Simulation summary

We ran optB88-vdW on C2H4N4 [P21/c] (at 0.5 GPa) (remark: doubtful) and found that its electron band mass is 1.46 m0.
We ran DFT (r2SCAN) on As$_{5}$B$_{6}$Sb [Cm, No. 8] (remark: doubtful) and found that its electron band mass is 0.29 m0.
We ran AM05 on rhombohedral KHgN₃O₆ [R3] and found that its electron band mass is 0.41 m0.
When AgLi2PSe4 [I-42m] is calculated with vdW-DF3-opt1 (remark: doubtful), the electron band mass is 0.21 m0.